| Formula | Space group | Method | Calculated electronic band gap [eV] | experiment |
|---|---|---|---|---|
| NiCo2S4 | Fd-3m | WC | 0.0 | band gap 0 eV (spinel, metallic, no gap) |